Compound & Case & Functional & Remark & Al 2p3/2 core-level shift with respect to the substrate line [eV] & Initial-state Al 2p3/2 chemical shift referenced to the substrate signal [eV] & Al 2p3/2 XPS shift due to final-state effects, measured from the substrate's own peak [eV] \\
\hline
clean α-Al2O3(0001) surface & surface Al atom (bonded to 3 O, and to Cl of the adsorbate; 0.4 Å above the adsorbate-free surface's top heavy atom; one of 3 alike) beside reacted NbCl5 (split into Cl4Nb (on Al and O) and Cl (on Al)), surface concentration Γ = 0.73 nm⁻² & r2SCAN ΔSCF on r2SCAN+rVV10 geometries & its lab check passed, but had no case like this; other products may be lower & 0.32 & 0.13 & 0.19 \\